Relaxed structures from a DFT study of Cr on Si's site at the threading edge (a-type) dislocation in SiC (P63mc)

They can include metastable forms and reference structures, such as a clean host or a free molecule. Learned potentials proposed many of the starting structures, and made any amorphous part.

The defect in the dipole's cell (C240CrSi239, charge -1, net moment 1 μB), relaxed in r2SCAN:
480
Lattice="13.9724 -16.1839 0.0157 16.7774 16.1839 -0.0009 0 0 10.0766" pbc="T T T"
Si 19.752 -5.74 0.012
Si 22.874 -5.726 0.014
Si 3.004 -3.274 0.004
Si 8.901 -3.331 0.008
Si 11.851 -3.199 0.007
Si 24.556 -3.039 0.019
Si 21.301 -2.899 0.042
Si 9.947 -0.523 0.006
Si 12.964 -0.446 0.006
Si 16.026 -0.389 0.012
Si 26.49 -0.4 0.021
Si 4.05 2.109 0.009
Si 7.652 2.099 0.021
Si 13.736 13.082 -0.001
Si 4.803 -0.775 0.076
Si 7.11 -0.803 0.11
Si 19.176 -0.266 0.093
Si 23.318 -0.288 0.087
C 5.954 -3.476 1.848
C 19.748 2.567 1.841
C 14.848 -13.966 1.898
C 13.499 -11.274 1.896
C 16.63 -11.314 1.906
C 10.434 -11.244 1.888
C 9 -8.59 1.882
C 12.039 -8.603 1.891
C 15.116 -8.589 1.899
C 18.23 -8.57 1.905
C 21.331 -8.539 1.908
C 7.482 -6.011 1.875
C 10.502 -5.961 1.886
C 13.528 -5.905 1.894
C 16.613 -5.848 1.899
C 19.745 -5.741 1.911
C 22.885 -5.734 1.909
C 8.903 -3.364 1.884
C 3.019 -3.268 1.886
C 11.848 -3.224 1.895
C 14.879 -3.168 1.897
C 18.003 -3.063 1.903
C 24.591 -3.062 1.91
C 21.308 -2.937 1.917
C 7.291 -0.759 1.936
C 4.673 -0.686 1.925
C 1.835 -0.495 1.874
C 10.03 -0.544 1.885
C 12.969 -0.458 1.891
C 15.981 -0.398 1.898
C 26.533 -0.409 1.905
C 29.591 -0.444 1.898
C 23.445 -0.257 1.943
C 19.025 -0.189 1.949
C 4.11 2.095 1.895
C 7.51 2.059 1.903
C 10.781 2.215 1.893
C 13.887 2.296 1.884
C 25.509 2.326 1.881
C 28.52 2.253 1.891
C 16.868 2.384 1.864
C 22.619 2.524 1.855
C 5.822 4.815 1.892
C 8.979 4.888 1.9
C 12.105 4.976 1.891
C 15.163 5.033 1.881
C 24.202 5.04 1.876
C 18.161 5.102 1.871
C 21.184 5.135 1.874
C 22.723 7.647 1.875
C 10.466 7.68 1.892
C 13.562 7.7 1.886
C 16.611 7.715 1.88
C 19.65 7.689 1.876
C 21.197 10.213 1.873
C 18.174 10.328 1.881
C 12.048 10.395 1.888
C 15.134 10.377 1.884
C 16.813 13.03 1.886
C 13.755 13.064 1.889
Si 13.21 -14.861 2.525
Si 11.921 -12.161 2.523
Si 15.019 -12.184 2.522
Si 10.501 -9.49 2.522
Si 13.565 -9.494 2.524
Si 16.671 -9.495 2.524
Si 19.79 -9.506 2.524
Si 9 -6.86 2.522
Si 5.945 -6.823 2.52
Si 12.029 -6.837 2.523
Si 15.093 -6.786 2.524
Si 18.211 -6.715 2.525
Si 21.321 -6.667 2.527
Si 4.446 -4.254 2.514
Si 7.452 -4.296 2.514
Si 10.419 -4.212 2.521
Si 13.408 -4.119 2.523
Si 16.505 -4.035 2.523
Si 26.114 -3.992 2.533
Si 22.905 -3.859 2.533
Si 19.72 -3.845 2.526
Si 5.973 -1.777 2.51
Si 8.724 -1.619 2.52
Si 3.187 -1.507 2.532
Si 11.57 -1.438 2.52
Si 14.562 -1.377 2.516
Si 17.674 -1.266 2.514
Si 24.86 -1.274 2.537
Si 27.993 -1.342 2.53
Si 5.721 0.97 2.468
Si 9.291 1.179 2.504
Si 2.372 1.253 2.503
Si 12.446 1.319 2.513
Si 15.485 1.382 2.51
Si 26.924 1.359 2.524
Si 18.426 1.514 2.487
Si 23.943 1.46 2.513
Si 21.166 1.638 2.536
Si 4.212 3.913 2.499
Si 7.424 3.897 2.499
Si 10.596 4.021 2.509
Si 13.687 4.087 2.513
Si 16.708 4.149 2.507
Si 25.654 4.079 2.518
Si 22.664 4.224 2.519
Si 19.689 4.264 2.512
Si 8.928 6.729 2.514
Si 12.033 6.783 2.515
Si 15.101 6.808 2.515
Si 18.129 6.833 2.515
Si 21.18 6.84 2.519
Si 24.235 6.764 2.519
Si 19.662 9.41 2.519
Si 10.465 9.513 2.514
Si 13.579 9.489 2.516
Si 16.636 9.469 2.517
Si 15.247 12.149 2.517
Si 18.262 12.076 2.519
Si 17.059 14.804 2.515
Cr 21.382 -0.863 2.712
C 5.955 -1.865 4.327
C 13.261 -14.866 4.425
C 11.943 -12.169 4.419
C 15.037 -12.188 4.422
C 10.507 -9.5 4.414
C 13.573 -9.501 4.42
C 16.675 -9.496 4.427
C 19.791 -9.52 4.433
C 9 -6.874 4.405
C 5.942 -6.833 4.4
C 12.026 -6.85 4.415
C 15.088 -6.793 4.424
C 18.21 -6.719 4.433
C 21.322 -6.684 4.436
C 4.441 -4.282 4.386
C 7.453 -4.328 4.391
C 10.414 -4.239 4.404
C 13.387 -4.135 4.418
C 16.487 -4.044 4.429
C 26.155 -4.013 4.435
C 22.973 -3.939 4.448
C 19.717 -3.838 4.442
C 8.751 -1.696 4.401
C 3.232 -1.529 4.406
C 11.526 -1.466 4.415
C 14.504 -1.402 4.414
C 28.06 -1.358 4.426
C 17.587 -1.298 4.407
C 21.976 -1.254 4.401
C 24.983 -1.309 4.428
C 5.661 1.052 4.414
C 9.262 1.177 4.421
C 2.41 1.257 4.415
C 12.385 1.307 4.418
C 26.978 1.349 4.42
C 15.411 1.372 4.414
C 23.991 1.433 4.408
C 18.308 1.573 4.39
C 21.122 1.612 4.357
C 4.215 3.922 4.41
C 7.413 3.869 4.414
C 10.58 4.008 4.414
C 13.662 4.073 4.413
C 25.667 4.064 4.414
C 16.676 4.152 4.406
C 22.665 4.197 4.398
C 19.668 4.26 4.392
C 8.922 6.712 4.417
C 12.029 6.768 4.415
C 15.094 6.801 4.41
C 18.122 6.829 4.4
C 21.177 6.831 4.397
C 24.234 6.753 4.405
C 19.661 9.399 4.397
C 10.48 9.487 4.42
C 13.591 9.477 4.414
C 16.644 9.462 4.405
C 15.279 12.137 4.41
C 18.283 12.066 4.4
C 17.115 14.788 4.411
Si 14.875 -13.973 5.046
Si 10.44 -11.262 5.043
Si 13.509 -11.284 5.042
Si 16.635 -11.316 5.039
Si 8.997 -8.607 5.042
Si 12.039 -8.616 5.042
Si 15.117 -8.595 5.042
Si 18.234 -8.572 5.044
Si 21.331 -8.545 5.045
Si 7.477 -6.033 5.041
Si 10.495 -5.982 5.042
Si 13.518 -5.916 5.043
Si 16.608 -5.852 5.045
Si 22.904 -5.757 5.048
Si 19.755 -5.732 5.044
Si 5.95 -3.523 5.045
Si 8.893 -3.421 5.047
Si 3.044 -3.284 5.033
Si 11.821 -3.243 5.042
Si 14.852 -3.179 5.042
Si 17.995 -3.065 5.049
Si 4.787 -0.703 5
Si 12.902 -0.471 5.046
Si 15.892 -0.392 5.046
Si 26.596 -0.422 5.046
Si 23.523 -0.321 5.021
Si 7.5 2.018 5.037
Si 4.108 2.11 5.021
Si 10.753 2.209 5.037
Si 28.549 2.239 5.046
Si 13.843 2.282 5.041
Si 25.522 2.291 5.047
Si 16.802 2.398 5.048
Si 22.59 2.431 5.022
Si 19.738 2.52 5.022
Si 5.82 4.806 5.029
Si 8.97 4.868 5.026
Si 12.093 4.964 5.033
Si 15.146 5.027 5.035
Si 24.196 5.011 5.039
Si 18.154 5.09 5.035
Si 21.179 5.102 5.027
Si 22.717 7.63 5.038
Si 10.468 7.666 5.032
Si 13.562 7.692 5.035
Si 16.613 7.707 5.035
Si 19.65 7.675 5.035
Si 21.195 10.196 5.038
Si 18.184 10.319 5.034
Si 12.063 10.385 5.036
Si 15.148 10.37 5.035
Si 16.846 13.021 5.035
Si 13.793 13.058 5.034
Si 24.639 -3.071 5.052
Si 21.417 -2.943 5.051
Si 7.264 -1.018 5.095
Si 9.961 -0.561 5.062
Si 1.911 -0.505 5.055
Si 29.652 -0.454 5.052
Si 18.766 -0.071 5.056
C 14.866 -13.967 6.94
C 13.504 -11.271 6.932
C 16.628 -11.308 6.934
C 10.44 -11.246 6.929
C 9.005 -8.579 6.921
C 12.04 -8.596 6.929
C 15.115 -8.587 6.936
C 18.233 -8.577 6.943
C 21.333 -8.547 6.945
C 7.483 -5.999 6.915
C 10.494 -5.946 6.924
C 13.52 -5.898 6.933
C 16.612 -5.849 6.942
C 19.749 -5.742 6.945
C 5.951 -3.499 6.906
C 3.038 -3.281 6.903
C 8.869 -3.35 6.913
C 11.814 -3.219 6.926
C 14.86 -3.165 6.933
C 18 -3.071 6.945
C 5.13 -0.785 6.874
C 6.77 -0.808 6.888
C 2.034 -0.509 6.937
C 9.806 -0.548 6.94
C 12.871 -0.466 6.932
C 29.678 -0.45 6.941
C 15.911 -0.411 6.93
C 26.602 -0.417 6.938
C 18.943 -0.309 6.883
C 23.559 -0.331 6.914
C 4.108 2.113 6.924
C 7.586 2.09 6.935
C 10.797 2.23 6.933
C 28.543 2.248 6.935
C 13.877 2.293 6.932
C 25.523 2.304 6.933
C 16.865 2.362 6.931
C 22.63 2.54 6.89
C 19.745 2.571 6.892
C 5.831 4.797 6.93
C 8.995 4.902 6.922
C 12.11 4.985 6.926
C 15.165 5.032 6.923
C 18.16 5.114 6.912
C 24.207 5.054 6.917
C 21.182 5.169 6.896
C 10.469 7.684 6.928
C 13.566 7.705 6.926
C 16.613 7.724 6.918
C 19.646 7.707 6.91
C 22.723 7.668 6.913
C 21.195 10.222 6.911
C 18.18 10.336 6.914
C 12.051 10.399 6.93
C 15.143 10.385 6.923
C 16.844 13.033 6.919
C 13.776 13.068 6.924
C 22.878 -5.734 6.95
C 24.594 -3.06 6.952
C 21.306 -2.869 6.958
Si 4.576 -2.494 7.544
Si 21.197 3.471 7.545
Si 16.52 -13.111 7.568
Si 13.355 -13.049 7.566
Si 11.989 -10.369 7.563
Si 15.081 -10.39 7.563
Si 18.228 -10.43 7.565
Si 8.963 -10.316 7.562
Si 7.487 -7.715 7.561
Si 10.52 -7.704 7.563
Si 13.566 -7.69 7.563
Si 16.661 -7.67 7.564
Si 19.776 -7.608 7.566
Si 22.875 -7.581 7.571
Si 5.954 -5.184 7.562
Si 8.961 -5.096 7.566
Si 11.967 -5.004 7.562
Si 15.023 -4.965 7.563
Si 18.134 -4.885 7.565
Si 24.483 -4.857 7.571
Si 21.308 -4.769 7.573
Si 7.339 -2.546 7.568
Si 10.245 -2.33 7.563
Si 13.257 -2.256 7.561
Si 16.331 -2.2 7.563
Si 26.249 -2.188 7.571
Si 19.514 -2.068 7.559
Si 23.069 -2.069 7.581
Si 3.754 0.34 7.565
Si 8.088 0.337 7.585
Si 0.557 0.445 7.559
Si 11.235 0.453 7.568
Si 14.296 0.513 7.567
Si 25.157 0.538 7.576
Si 28.205 0.479 7.571
Si 17.301 0.597 7.574
Si 22.337 0.844 7.552
Si 20.121 0.89 7.551
Si 5.84 2.928 7.567
Si 9.127 3.094 7.556
Si 12.281 3.194 7.559
Si 27.072 3.173 7.567
Si 15.323 3.256 7.565
Si 24.127 3.32 7.556
Si 18.26 3.382 7.555
Si 7.389 5.777 7.552
Si 10.522 5.865 7.553
Si 13.616 5.919 7.556
Si 16.645 5.971 7.556
Si 19.661 5.989 7.555
Si 22.714 5.952 7.558
Si 21.188 8.508 7.557
Si 12.019 8.602 7.555
Si 15.097 8.614 7.555
Si 18.142 8.591 7.554
Si 19.725 11.158 7.555
Si 13.63 11.289 7.555
Si 16.7 11.263 7.554
Si 18.419 13.901 7.554
Si 15.375 13.961 7.553
C 8.955 -10.306 9.444
C 7.491 -7.696 9.441
C 5.959 -5.152 9.433
C 8.978 -5.077 9.448
C 4.519 -2.479 9.427
C 7.397 -2.504 9.434
C 3.566 0.368 9.433
C 8.285 0.376 9.441
C 11.344 0.475 9.449
C 20.407 0.885 9.436
C 22.037 0.858 9.441
C 15.366 3.273 9.445
C 24.1 3.33 9.426
C 18.297 3.389 9.42
C 21.202 3.525 9.41
C 16.657 5.979 9.441
C 19.664 6.011 9.434
C 22.72 5.975 9.434
C 21.193 8.523 9.438
C 15.095 8.621 9.448
C 18.138 8.601 9.442
C 19.712 11.165 9.444
C 16.684 11.273 9.448
C 18.37 13.913 9.445
C 15.329 13.969 9.449
C 14.434 -15.725 9.458
C 16.493 -13.101 9.471
C 13.322 -13.037 9.461
C 11.979 -10.358 9.455
C 15.073 -10.382 9.465
C 18.229 -10.433 9.471
C 10.523 -7.693 9.45
C 13.569 -7.678 9.46
C 16.665 -7.664 9.466
C 19.773 -7.603 9.472
C 22.875 -7.58 9.474
C 11.982 -4.986 9.457
C 15.039 -4.951 9.461
C 18.144 -4.875 9.467
C 24.469 -4.852 9.472
C 21.305 -4.775 9.475
C 10.295 -2.305 9.452
C 13.306 -2.238 9.457
C 16.379 -2.184 9.463
C 26.201 -2.182 9.471
C 19.564 -2.057 9.481
C 23.009 -2.076 9.49
C 14.391 0.53 9.456
C 28.126 0.492 9.462
C 17.451 0.605 9.455
C 25.029 0.556 9.469
C 5.845 2.886 9.465
C 9.16 3.11 9.464
C 12.322 3.21 9.456
C 27.04 3.189 9.451
C 7.39 5.776 9.459
C 10.533 5.875 9.458
C 13.629 5.93 9.45
C 12.017 8.609 9.454
C 13.613 11.297 9.451
Si 14.814 -13.962 10.085
Si 13.484 -11.264 10.083
Si 16.612 -11.303 10.085
Si 10.42 -11.237 10.081
Si 8.997 -8.573 10.08
Si 12.035 -8.589 10.081
Si 15.113 -8.579 10.082
Si 18.234 -8.571 10.083
Si 21.333 -8.537 10.086
Si 7.483 -5.978 10.08
Si 10.503 -5.939 10.081
Si 13.532 -5.885 10.081
Si 16.624 -5.836 10.081
Si 5.951 -3.436 10.063
Si 14.897 -3.146 10.082
Si 18.035 -3.048 10.084
Si 1.901 -0.498 10.068
Si 29.59 -0.44 10.089
Si 10.854 2.243 10.078
Si 13.939 2.308 10.076
Si 25.464 2.317 10.081
Si 28.489 2.256 10.083
Si 16.939 2.375 10.067
Si 22.573 2.536 10.074
Si 19.819 2.563 10.064
Si 5.831 4.797 10.069
Si 9.011 4.916 10.076
Si 12.132 4.998 10.075
Si 15.188 5.044 10.072
Si 18.187 5.114 10.072
Si 24.189 5.052 10.077
Si 21.188 5.185 10.081
Si 10.473 7.695 10.073
Si 13.569 7.716 10.073
Si 16.618 7.728 10.074
Si 19.651 7.719 10.076
Si 22.727 7.678 10.077
Si 21.199 10.241 10.077
Si 18.169 10.341 10.076
Si 12.038 10.413 10.073
Si 15.13 10.394 10.074
Si 16.805 13.044 10.076

The defect in the dipole's cell (C240CrSi239, charge -1, net moment 3 μB), relaxed in r2SCAN:
480
Lattice="13.9724 -16.1839 0.0157 16.7774 16.1839 -0.0009 0 0 10.0766" pbc="T T T"
Si 19.751 -5.748 0.013
Si 22.874 -5.733 0.013
Si 3.003 -3.272 0.005
Si 8.901 -3.33 0.008
Si 11.852 -3.198 0.007
Si 24.553 -3.04 0.017
Si 21.301 -2.92 0.048
Si 9.947 -0.523 0.006
Si 12.965 -0.447 0.006
Si 16.027 -0.391 0.013
Si 26.489 -0.399 0.017
Si 4.05 2.108 0.009
Si 7.653 2.099 0.022
Si 21.189 5.19 0.01
Si 4.802 -0.775 0.076
Si 7.108 -0.802 0.11
Si 19.171 -0.267 0.085
Si 23.331 -0.283 0.071
C 5.954 -3.475 1.849
C 14.847 -13.967 1.897
C 13.499 -11.274 1.896
C 16.629 -11.317 1.906
C 10.436 -11.241 1.887
C 9.003 -8.586 1.883
C 12.04 -8.601 1.891
C 15.117 -8.591 1.899
C 18.229 -8.577 1.905
C 21.332 -8.546 1.908
C 7.482 -6.008 1.876
C 10.503 -5.958 1.887
C 13.528 -5.904 1.895
C 16.613 -5.851 1.899
C 19.739 -5.759 1.911
C 22.889 -5.75 1.908
C 8.903 -3.362 1.885
C 3.017 -3.267 1.887
C 11.849 -3.223 1.896
C 14.881 -3.168 1.898
C 18.008 -3.069 1.904
C 24.584 -3.063 1.907
C 21.305 -3.005 1.916
C 7.289 -0.758 1.937
C 4.672 -0.687 1.925
C 1.833 -0.495 1.874
C 10.031 -0.544 1.885
C 12.971 -0.458 1.891
C 15.987 -0.4 1.899
C 26.532 -0.407 1.901
C 29.589 -0.444 1.897
C 19.03 -0.186 1.937
C 23.462 -0.237 1.921
C 4.11 2.094 1.895
C 7.513 2.058 1.903
C 10.785 2.215 1.893
C 13.891 2.295 1.885
C 25.512 2.332 1.879
C 28.521 2.255 1.89
C 16.874 2.383 1.868
C 22.625 2.535 1.858
C 19.747 2.575 1.851
C 5.822 4.811 1.892
C 8.981 4.885 1.9
C 12.108 4.974 1.891
C 15.165 5.032 1.883
C 24.206 5.047 1.877
C 18.16 5.107 1.876
C 21.184 5.14 1.88
C 10.469 7.674 1.892
C 13.562 7.7 1.887
C 16.61 7.717 1.882
C 19.649 7.693 1.879
C 22.724 7.651 1.878
C 21.197 10.215 1.875
C 18.173 10.33 1.883
C 12.046 10.394 1.888
C 15.133 10.378 1.885
C 16.811 13.031 1.886
C 13.752 13.064 1.887
Si 13.209 -14.861 2.524
Si 11.922 -12.16 2.522
Si 15.019 -12.186 2.521
Si 10.503 -9.487 2.523
Si 13.566 -9.494 2.524
Si 16.67 -9.498 2.524
Si 19.789 -9.511 2.523
Si 9.001 -6.856 2.523
Si 5.945 -6.819 2.522
Si 12.029 -6.835 2.524
Si 15.093 -6.787 2.524
Si 18.21 -6.725 2.524
Si 21.32 -6.676 2.526
Si 4.444 -4.252 2.515
Si 7.452 -4.294 2.515
Si 10.419 -4.209 2.522
Si 13.41 -4.118 2.523
Si 16.508 -4.038 2.523
Si 26.108 -3.991 2.531
Si 19.726 -3.867 2.527
Si 22.896 -3.88 2.531
Si 5.972 -1.777 2.51
Si 8.724 -1.616 2.521
Si 3.186 -1.507 2.532
Si 11.571 -1.437 2.52
Si 14.565 -1.378 2.516
Si 17.686 -1.271 2.511
Si 24.856 -1.273 2.53
Si 27.99 -1.342 2.528
Si 5.722 0.967 2.468
Si 9.294 1.181 2.504
Si 2.371 1.253 2.503
Si 12.449 1.319 2.513
Si 15.49 1.38 2.512
Si 26.924 1.361 2.522
Si 18.431 1.509 2.49
Si 23.948 1.466 2.513
Si 4.212 3.911 2.499
Si 7.425 3.895 2.499
Si 10.599 4.02 2.51
Si 13.689 4.087 2.514
Si 16.71 4.149 2.511
Si 25.658 4.083 2.519
Si 22.671 4.24 2.526
Si 19.687 4.276 2.522
Si 8.929 6.725 2.513
Si 12.034 6.781 2.516
Si 15.101 6.808 2.517
Si 18.128 6.838 2.519
Si 21.181 6.847 2.523
Si 24.238 6.771 2.521
Si 19.661 9.414 2.521
Si 10.465 9.506 2.513
Si 13.577 9.49 2.516
Si 16.634 9.471 2.519
Si 18.26 12.078 2.52
Si 15.244 12.151 2.517
Si 17.057 14.805 2.514
Cr 21.405 -0.892 2.586
Si 21.171 1.725 2.6
C 5.954 -1.865 4.327
C 13.26 -14.865 4.424
C 11.943 -12.168 4.418
C 15.036 -12.188 4.422
C 10.508 -9.497 4.414
C 13.573 -9.5 4.42
C 16.675 -9.499 4.427
C 19.791 -9.523 4.433
C 9.002 -6.869 4.406
C 5.942 -6.829 4.402
C 12.026 -6.848 4.415
C 15.087 -6.795 4.424
C 18.209 -6.724 4.433
C 21.321 -6.687 4.436
C 4.439 -4.28 4.388
C 7.453 -4.325 4.392
C 10.414 -4.236 4.405
C 13.387 -4.134 4.419
C 16.485 -4.047 4.43
C 26.15 -4.01 4.434
C 22.965 -3.934 4.446
C 19.712 -3.847 4.443
C 8.749 -1.693 4.402
C 3.229 -1.529 4.407
C 11.527 -1.465 4.415
C 14.504 -1.403 4.414
C 28.052 -1.356 4.423
C 17.589 -1.305 4.407
C 24.962 -1.303 4.422
C 21.91 -1.234 4.382
C 5.662 1.05 4.414
C 9.265 1.178 4.422
C 2.409 1.257 4.415
C 12.39 1.307 4.419
C 15.418 1.371 4.415
C 23.99 1.44 4.407
C 26.977 1.35 4.418
C 18.324 1.561 4.397
C 21.142 1.67 4.384
C 4.215 3.921 4.409
C 7.414 3.868 4.413
C 10.582 4.007 4.414
C 13.665 4.073 4.414
C 16.68 4.149 4.409
C 25.669 4.069 4.414
C 22.675 4.22 4.404
C 19.666 4.27 4.401
C 8.922 6.71 4.417
C 12.03 6.768 4.416
C 15.094 6.8 4.412
C 18.121 6.833 4.404
C 21.177 6.838 4.401
C 24.238 6.764 4.407
C 19.659 9.403 4.399
C 10.478 9.487 4.42
C 13.589 9.478 4.414
C 16.642 9.464 4.407
C 15.275 12.139 4.41
C 18.281 12.068 4.4
C 17.111 14.789 4.41
Si 14.874 -13.973 5.045
Si 10.442 -11.259 5.043
Si 13.509 -11.283 5.042
Si 16.635 -11.318 5.038
Si 9.001 -8.601 5.043
Si 12.04 -8.614 5.043
Si 15.117 -8.597 5.042
Si 18.233 -8.575 5.044
Si 21.331 -8.546 5.045
Si 7.478 -6.029 5.042
Si 10.496 -5.978 5.043
Si 13.518 -5.916 5.043
Si 16.608 -5.855 5.044
Si 22.9 -5.754 5.047
Si 19.754 -5.735 5.043
Si 5.95 -3.521 5.046
Si 8.893 -3.418 5.048
Si 3.042 -3.283 5.034
Si 11.821 -3.241 5.042
Si 14.852 -3.181 5.042
Si 17.997 -3.074 5.048
Si 24.629 -3.068 5.048
Si 21.404 -2.927 5.043
Si 4.786 -0.704 5.001
Si 12.902 -0.471 5.046
Si 15.891 -0.394 5.046
Si 26.584 -0.421 5.041
Si 23.485 -0.317 5.006
Si 7.503 2.018 5.038
Si 4.107 2.109 5.021
Si 10.756 2.209 5.038
Si 28.548 2.24 5.045
Si 13.846 2.282 5.042
Si 25.523 2.294 5.045
Si 19.738 2.533 5.041
Si 22.611 2.46 5.036
Si 5.82 4.805 5.029
Si 8.971 4.867 5.026
Si 12.095 4.964 5.033
Si 15.148 5.026 5.038
Si 24.204 5.024 5.043
Si 18.152 5.096 5.041
Si 21.181 5.111 5.033
Si 22.719 7.636 5.04
Si 10.468 7.666 5.032
Si 13.562 7.693 5.035
Si 16.611 7.71 5.037
Si 19.649 7.68 5.038
Si 21.194 10.199 5.04
Si 18.182 10.321 5.036
Si 12.06 10.387 5.035
Si 15.145 10.372 5.036
Si 16.843 13.022 5.035
Si 13.788 13.06 5.032
Si 7.261 -1.013 5.094
Si 9.961 -0.561 5.063
Si 1.908 -0.504 5.055
Si 29.647 -0.454 5.051
Si 18.749 -0.085 5.076
Si 16.81 2.395 5.051
C 14.865 -13.968 6.939
C 13.505 -11.27 6.932
C 16.628 -11.31 6.934
C 10.442 -11.243 6.929
C 9.007 -8.575 6.923
C 12.041 -8.594 6.93
C 15.116 -8.588 6.936
C 18.233 -8.58 6.942
C 21.333 -8.55 6.944
C 7.484 -5.997 6.916
C 10.494 -5.944 6.925
C 13.521 -5.897 6.933
C 16.612 -5.851 6.942
C 19.747 -5.747 6.944
C 22.877 -5.736 6.949
C 5.951 -3.498 6.907
C 3.036 -3.28 6.904
C 8.868 -3.348 6.914
C 11.815 -3.217 6.926
C 14.86 -3.166 6.933
C 18.001 -3.073 6.945
C 24.589 -3.059 6.95
C 5.128 -0.784 6.874
C 6.769 -0.808 6.888
C 2.032 -0.509 6.937
C 9.806 -0.547 6.94
C 12.872 -0.466 6.932
C 15.912 -0.412 6.93
C 26.597 -0.416 6.933
C 29.675 -0.45 6.939
C 18.944 -0.31 6.892
C 23.549 -0.33 6.907
C 4.107 2.112 6.924
C 7.588 2.09 6.935
C 10.799 2.229 6.934
C 28.543 2.249 6.933
C 13.879 2.293 6.932
C 25.523 2.308 6.93
C 16.869 2.363 6.933
C 19.744 2.577 6.904
C 22.635 2.55 6.9
C 5.831 4.795 6.93
C 8.997 4.9 6.922
C 12.112 4.985 6.926
C 15.166 5.032 6.925
C 18.16 5.117 6.918
C 24.21 5.061 6.921
C 21.183 5.174 6.902
C 10.469 7.683 6.928
C 13.566 7.706 6.926
C 16.612 7.726 6.921
C 19.646 7.71 6.914
C 22.724 7.672 6.916
C 21.194 10.224 6.913
C 18.179 10.338 6.916
C 12.049 10.4 6.93
C 15.142 10.387 6.924
C 16.842 13.034 6.919
C 13.772 13.069 6.923
C 21.301 -2.873 6.958
Si 4.575 -2.493 7.545
Si 16.52 -13.112 7.567
Si 13.355 -13.049 7.565
Si 11.991 -10.367 7.563
Si 15.082 -10.39 7.563
Si 18.228 -10.432 7.565
Si 8.966 -10.311 7.564
Si 7.489 -7.712 7.563
Si 10.522 -7.701 7.564
Si 13.568 -7.689 7.563
Si 16.662 -7.672 7.564
Si 19.775 -7.612 7.565
Si 22.875 -7.583 7.57
Si 5.954 -5.182 7.563
Si 8.961 -5.094 7.567
Si 11.968 -5.003 7.562
Si 15.024 -4.965 7.563
Si 18.135 -4.889 7.565
Si 24.48 -4.857 7.57
Si 21.306 -4.773 7.57
Si 7.339 -2.544 7.568
Si 10.246 -2.329 7.563
Si 13.258 -2.256 7.561
Si 16.333 -2.202 7.564
Si 26.243 -2.187 7.568
Si 19.518 -2.075 7.563
Si 23.062 -2.069 7.579
Si 3.752 0.34 7.565
Si 8.088 0.337 7.585
Si 0.555 0.445 7.558
Si 11.236 0.453 7.568
Si 14.297 0.513 7.568
Si 25.153 0.54 7.566
Si 28.201 0.48 7.568
Si 17.298 0.598 7.577
Si 22.337 0.85 7.551
Si 20.122 0.893 7.554
Si 5.84 2.927 7.567
Si 9.129 3.093 7.557
Si 12.283 3.194 7.56
Si 27.073 3.175 7.565
Si 15.324 3.257 7.566
Si 24.133 3.327 7.561
Si 18.259 3.386 7.564
Si 21.199 3.477 7.552
Si 7.39 5.775 7.552
Si 10.522 5.865 7.553
Si 13.616 5.92 7.557
Si 16.644 5.974 7.559
Si 19.661 5.993 7.56
Si 22.717 5.956 7.561
Si 21.188 8.511 7.559
Si 12.018 8.602 7.555
Si 15.096 8.616 7.556
Si 18.141 8.594 7.557
Si 19.724 11.159 7.556
Si 13.627 11.291 7.554
Si 16.698 11.265 7.555
Si 18.417 13.902 7.554
Si 15.372 13.961 7.552
C 8.957 -10.302 9.445
C 7.492 -7.694 9.442
C 5.959 -5.151 9.434
C 8.979 -5.075 9.449
C 4.519 -2.479 9.428
C 7.397 -2.503 9.435
C 3.564 0.367 9.433
C 8.285 0.375 9.441
C 11.345 0.475 9.45
C 20.409 0.887 9.439
C 22.041 0.864 9.44
C 27.041 3.192 9.449
C 15.368 3.273 9.447
C 24.103 3.335 9.431
C 18.299 3.39 9.429
C 21.203 3.53 9.417
C 16.657 5.98 9.444
C 19.664 6.013 9.438
C 22.721 5.978 9.438
C 21.193 8.525 9.441
C 15.094 8.622 9.449
C 18.137 8.603 9.444
C 19.711 11.166 9.445
C 16.683 11.274 9.449
C 18.369 13.913 9.445
C 15.326 13.97 9.448
C 14.432 -15.725 9.458
C 16.493 -13.103 9.47
C 13.322 -13.037 9.46
C 11.98 -10.356 9.455
C 15.074 -10.382 9.464
C 18.229 -10.436 9.471
C 10.525 -7.69 9.451
C 13.57 -7.678 9.46
C 16.666 -7.666 9.466
C 19.773 -7.61 9.471
C 22.876 -7.585 9.473
C 11.984 -4.985 9.457
C 15.041 -4.951 9.461
C 18.145 -4.878 9.468
C 24.467 -4.854 9.47
C 21.305 -4.786 9.469
C 10.296 -2.304 9.453
C 13.307 -2.238 9.458
C 16.38 -2.185 9.464
C 26.198 -2.181 9.468
C 19.564 -2.061 9.483
C 23.006 -2.077 9.489
C 14.392 0.53 9.456
C 28.124 0.493 9.46
C 17.451 0.605 9.455
C 25.032 0.561 9.458
C 5.846 2.883 9.465
C 9.162 3.108 9.464
C 12.324 3.209 9.456
C 7.391 5.773 9.459
C 10.534 5.872 9.458
C 13.63 5.93 9.451
C 12.017 8.608 9.454
C 13.611 11.297 9.45
Si 14.814 -13.962 10.084
Si 13.485 -11.264 10.082
Si 16.613 -11.305 10.085
Si 10.422 -11.235 10.081
Si 8.999 -8.569 10.081
Si 12.037 -8.587 10.081
Si 15.114 -8.58 10.082
Si 18.234 -8.576 10.083
Si 21.333 -8.542 10.086
Si 7.483 -5.976 10.081
Si 10.504 -5.936 10.082
Si 13.533 -5.885 10.081
Si 16.625 -5.838 10.082
Si 5.95 -3.435 10.064
Si 14.898 -3.147 10.082
Si 18.037 -3.052 10.086
Si 1.9 -0.498 10.068
Si 29.588 -0.439 10.087
Si 10.856 2.242 10.079
Si 13.941 2.307 10.077
Si 25.467 2.319 10.08
Si 28.49 2.257 10.082
Si 16.94 2.375 10.071
Si 22.575 2.541 10.075
Si 19.824 2.564 10.069
Si 5.832 4.794 10.069
Si 9.013 4.913 10.076
Si 12.133 4.997 10.075
Si 15.189 5.044 10.075
Si 18.187 5.117 10.077
Si 24.192 5.058 10.079
Si 10.474 7.692 10.073
Si 13.569 7.716 10.074
Si 16.617 7.73 10.076
Si 19.651 7.722 10.08
Si 22.728 7.682 10.08
Si 21.198 10.243 10.078
Si 18.167 10.343 10.077
Si 12.036 10.413 10.072
Si 15.128 10.395 10.074
Si 16.803 13.045 10.076
Si 13.733 13.083 10.074
